{"compound": "K2C8(BH4)", "space_group": "R3m", "method": "DFT (PBEsol)", "formation energy per atom [eV atom⁻¹]": -0.19}
{"compound": "Li₂Si", "space_group": "R3̄m, no. 166", "method": "DFT (r2SCAN)", "magnetic moment [μ_B/atom]": 0.00}
{"compound": "CaNd₃Te₄", "space_group": "I4/mmm, no. 139", "method": "DFT (r2SCAN)", "width of the transparency window above the lowest plasmon [eV]": 0.00, "hyperbolic bandwidth [eV]": 0.16, "CIELAB chroma C*_ab": 20, "lightness index L*": 38, "a*": 14, "CIELAB yellow-blue coordinate b*": -14}
{"compound": "cubic Y₂O₃", "method": "DFT (r2SCAN)", "formation energy per atom [eV atom⁻¹]": -3.87, "experimental value": "formation enthalpy = -1905.4 kJ/mol, or -3.9496 eV/atom (α, 298 K)"}
{"compound": "MgMnTi₂O₆", "space_group": "R3, no. 146", "system": "(011̄2) facet", "method": "r2SCAN+U", "γ_surf [J/m2]": 1.27}
{"compound": "Re₇Os₂Pt", "space_group": "Amm2, no. 38", "method": "DFT (r2SCAN)", "magnetic moment [μ_B/atom]": 0.00}
{"compound": "Sr₄Ga₈Ge₁₅", "space_group": "R3, no. 146", "system": "(011̄2) facet", "method": "r2SCAN+rVV10", "remark": "perhaps lowered by a distortion", "γ_surf [J/m2]": 0.96}
{"compound": "LaCu₃Sc₂O₆", "space_group": "P6̄2m, no. 189", "method": "DFT (r2SCAN)", "formation energy per atom [eV atom⁻¹]": -2.52}
{"compound": "HfW₃O₈", "space_group": "P3m1, no. 156", "method": "DFT (r2SCAN)", "shear modulus G [GPa]": 119, "Young modulus [GPa]": 301}
{"compound": "Si8BC8P", "space_group": "P3m1", "method": "r2SCAN+rVV10", "calculated density [g/cm^3]": 3.19, "decomposition energy ΔE_d (compound minus competing phases) [meV per atom]": 35, "crystal binding energy relative to isolated atoms [eV atom⁻¹]": 6.42, "Fermi-level density of states [per eV per atom]": 0.01}
{"compound": "Hf2Si3", "space_group": "Pmmn", "method": "r2SCAN+rVV10", "compression modulus [GPa]": 146}
{"compound": "Cu₃VO₆", "space_group": "Cmc2₁, no. 36", "method": "r2SCAN+U", "remark": "without LO-TO splitting", "highest optical phonon frequency at Γ [cm⁻¹]": 961}